Calculated properties

DFT (r2SCAN) run on orthorhombic Mo₁₆Ni₃₁Ir in Fmm2 finished: total magnetic moment per atom = 0.0 μB per atom
DFT (r2SCAN) run on cubic Fe₃Ni₁₂Ge in Im-3m finished: total magnetic moment per atom = 1.1 μB per atom
r2SCAN+U run on triclinic LuY₇Cr₈Te₈O₄₈ in P-1 finished: total magnetic moment per atom = 0.0 μB per atom
hybrid DFT (HSE06) run on KTP-type RbSnO(AsO₄) finished: total magnetic moment per atom = 0.0 μB per atom
DFT (r2SCAN) run on TiSn2O6 in P-421m finished: total magnetic moment per atom = 0.0 μB per atom
DFT (r2SCAN) run on monoclinic lithium orthoantimonate in P2/c finished: total magnetic moment per atom = 0.0 μB per atom
DFT (r2SCAN) run on monoclinic Ag₂CdSiSeS₃ in Cm finished: total magnetic moment per atom = 0.0 μB per atom
r2SCAN+rVV10 run on CaPtCd in Pnma finished: total magnetic moment per atom = 0.0 μB per atom
DFT (r2SCAN) run on Na15CuPt8H16F64 in C2 finished: total magnetic moment per atom = 0.0 μB per atom
r2SCANh run on orthorhombic ThHf₂N₄ in Cmcm finished: total magnetic moment per atom = 0.0 μB per atom
DFT (r2SCAN) run on orthorhombic MgInBr₃ in Pnma finished: total magnetic moment per atom = 0.0 μB per atom
r2SCAN+U run on monoclinic nickel pyrovanadate in C2/m finished: total magnetic moment per atom = 0.0 μB per atom
DFT (r2SCAN) run on cubic Sc₇ZrN₈ in Fm-3m finished: total magnetic moment per atom = 0.0 μB per atom
DFT (r2SCAN) run on Hf4TiN4 in I4/m (remark: the magnetic order is undecided) finished: total magnetic moment per atom = 0.0 μB per atom
r2SCAN+rVV10 run on Ta7NbW4 in Immm finished: total magnetic moment per atom = 0.0 μB per atom
r2SCAN+rVV10 run on MgIn2Se4 in R-3m finished: total magnetic moment per atom = 0.0 μB per atom
r2SCAN+U+rVV10 run on monoclinic Cs₄Cu₃F₁₀ in C2/m finished: total magnetic moment per atom = 0.0 μB per atom
DFT (r2SCAN) run on orthorhombic LaNiAu₂ in Cmcm finished: total magnetic moment per atom = 0.0 μB per atom
r2SCAN+U run on tetragonal Ca₃FeAlHf₂SiO₁₂ in I-42d finished: total magnetic moment per atom = 0.0 μB per atom
DFT (r2SCAN) run on orthorhombic Nb₃Ir₅ in Amm2 finished: total magnetic moment per atom = 0.0 μB per atom
r2SCAN+U run on monoclinic yttrium nickelate perovskite finished: total magnetic moment per atom = 0.2 μB per atom
DFT (r2SCAN) run on orthorhombic InAsTe in Pnma finished: total magnetic moment per atom = 0.0 μB per atom
r2SCAN+rVV10 run on rhombohedral LiGe₃AsTe₅ in R3m finished: total magnetic moment per atom = 0.0 μB per atom
DFT (r2SCAN) run on Hf3Pd3Al2 in C2/m finished: total magnetic moment per atom = 0.0 μB per atom
DFT (r2SCAN) run on cubic SrZr₆₃ in Im-3m (remark: the magnetic order is undecided) finished: total magnetic moment per atom = 0.0 μB per atom
HSEsol run on orthorhombic Ho₈Cr₇O₂₈(NO₄) in I222 (remark: 4f moments left out; the magnetic order is undecided) finished: total magnetic moment per atom = 0.1 μB per atom
r2SCANh run on tetragonal RuCd₈Ge₇P₁₆ in I-4 finished: total magnetic moment per atom = 0.0 μB per atom
r2SCAN+rVV10 run on tetragonal Hf₂Sb₃Te in P4mm finished: total magnetic moment per atom = 0.0 μB per atom
r2SCANh run on Ba2Y2O5 in C2/m finished: total magnetic moment per atom = 0.0 μB per atom
hybrid DFT (HSE06) run on low-cristobalite gallium phosphate finished: total magnetic moment per atom = 0.0 μB per atom
DFT (r2SCAN) run on tetragonal Ba₂S₃ in I4₁md finished: total magnetic moment per atom = 0.0 μB per atom
r2SCAN+rVV10 run on Ba2PbUO6 in R-3 finished: total magnetic moment per atom = 0.0 μB per atom